* IrRhAl2 (space group Fm-3m), (110) surface, 10.5 Å film: LDA work function 5.2 eV
* Ru5Ni2 (space group R-3m), (11-20) surface, 5.3 Å film: PBEsol surface energy 3.0 J/m2
* monoclinic Rb$_{2}$Cu$_{2}$ZrS$_{4}$ (space group #12), (010) slab, 7.6 Å slab: r²SCAN surface energy 0.5 J/m2
* Cu2GeS2Se (space group Imm2), (010) surface, 22.4 Å film: LDA (remark: doubtful: it includes the strain energy of another functional's geometry) surface energy 0.6 J/m2
* monoclinic Pb$_{3}$SnSe$_{2}$Te$_{2}$ (space group #8), (010) slab, 11.0 Å slab: TM (remark: doubtful: it includes the strain energy of another functional's geometry) surface energy 0.4 J/m2
* tetragonal Sr$_{2}$OPo (space group #129), neutral O vacancy, 32-site supercell: r²SCAN mean outward shift of the defect site's first shell of neighbours 0.121 Å, largest shift of a host atom 0.162 Å
* wurtzite cadmium selenide (space group #186), Cd-site Pd, 1 of 18 replaced: PBEsol calculated gap between filled and empty levels 0.000 eV
* monoclinic Ir$_{2}$Sb$_{2}$SeS (space group #4): r²SCAN (remark: doubtful) hole mass (harmonic mean over directions) 0.449 m_e
* LiYS2 (space group I41/amd), (101) surface, 9.7 Å film: r²SCAN surface energy 0.6 J/m2
* Mg4LaCu (space group P-62m): LDA density of states within about 0.4 eV of the Fermi level 0.678 states/eV per atom
* triclinic BaIrO$_{5}$ (space group #2), (010) slab, 11.6 Å slab: HSE12s (remark: doubtful) calculated band gap 0.4 eV
* delafossite ScCuO$_{2}$ (space group #166), Cu-site Se, 1 of 7 replaced: r²SCAN+D3(BJ) net spin moment of the cell 1 μB, largest spin moment on one atom 0.178 μB
* Mg25Mn2Se27 (space group R3m), far pair: HSE06 calculated widest gap near the Fermi level 3.266 eV, calculated gap between filled and empty levels 3.266 eV, net spin moment of the cell 10 μB, largest spin moment on one atom 4.563 μB, interaction energy of the pair (negative for attraction) 0.000 eV
* indium monoselenide, thin film exposing the (001) face, around 9 angstroms thick, outermost indium swapped out for lead: LDA density of states within about 0.2 eV of the Fermi level 0.302 states/eV per atom
* monoclinic Sr$_{2}$CuP$_{2}$O$_{8}$ (space group #12), P-site Si, 1 of 4 replaced: HSE06 (remark: not the ground state; doubtful) calculated widest gap near the Fermi level 2.231 eV
* cubic Ba$_{3}$Ru$_{4}$Ga$_{4}$ (space group #217): SG4 calculated gap between filled and empty levels 0.000 eV